DFT results

an orthorhombic (Pca2_1) Hf₀.₅Zr₀.₅O₂(001) ferroelectric capacitor with Ti-terminated TiN(111) electrodes at zero bias (8 cation planes thick, ordered alloy, rock-salt TiN strained to fit the film, abrupt single-domain model, polarization counted from cubic fluorite, with 1/2 H added for each outermost cation at its top interface, polarized away from the top interface) was studied in spin-polarized r2SCAN+rVV10 on geometries relaxed without spin (remark: not checked against measurements; the film became distorted at an interface; the reference film became distorted at an interface; includes any change in the interface's reconstruction), where its energy change from the stoichiometric interface (relative to H2 at 0 K, uncorrected) equals -0.61 eV per H added.